First-principles data

hexagonal Ti3AsSe3(11-20) surface [P6_3/m], 9.8 Å slab | r2SCAN+SOC (remark: doubtful: it includes the strain energy of another functional's geometry) | surface energy γ 1.0 J/m^2
orthorhombic BeSiAs2 [Pmn2_1] | r²SCAN | formation energy from the elements -0.2 eV per atom
monoclinic Sn2InSbTe5 [P2_1] | HSE06 (remark: doubtful: the k-points may have missed a band edge, or a crossing of bands) | theoretical energy gap 1.2 eV
trigonal titanium manganese telluride TiMnTe4 [P-3m1], neutral vacancy on the titanium sublattice, simulation box of 24 atoms | r²SCAN | density of electronic states g(E) within roughly 0.4 eV on either side of the Fermi level 0.464 states/eV per atom | spin polarization around the Fermi energy 20.88 % | cell spin magnetic moment 11.85 μ_B | largest local magnetic moment (spin contribution) 3.628 μ_B
rhombohedral sodium bismuth hafnium oxide NaBiHf2O6 [R3], nitrogen on the oxygen site (2-fold site), site fraction 1/18 | HLE16 | cell spin magnetic moment 1.008 μ_B
cubic NiSeS(001) surface [P2_13], 11.3 Å slab | LDA | density of electronic states g(E) within roughly 0.2 eV on either side of the Fermi level 0.683 states/eV per atom
triclinic In2Ga7BN10 [P1] | r²SCAN | average distance from B to its 4 nearest neighbors 1.659 Å
tetragonal Rh3Pd intermetallic [I4/mmm], (100) slab, 7.6 Å slab | r2SCAN+rVV10 (remark: doubtful: it includes the strain energy of another functional's geometry) | surface energy γ 2.7 J/m^2
monoclinic scandium silver tin sulfide Sc2Ag2SnS6 [C2/m], neutral silver on the scandium site, simulation box of 33 atoms | HSE06 | theoretical maximum gap around the Fermi energy 0.967 eV | theoretical ε(lowest unoccupied) − ε(highest occupied) 0.000 eV
trigonal Mg3Pt2PdGa3 intermetallic [P31m], neutral vacancy on the gallium sublattice, simulation box of 27 atoms | OFR2 | density of electronic states g(E) within roughly 0.4 eV on either side of the Fermi level 0.340 states/eV per atom
Cu4MnSe4 [I-42m], neutral Mn vacancy, 36-atom cell, from the pure elements | r²SCAN | ΔEf 1.7 eV
NaCl-type ScSe, bismuth on the scandium site, site fraction 1/16 | r²SCAN (remark: doubtful: it includes the strain energy of another functional's geometry) | substitution energy E_sub 5.6 eV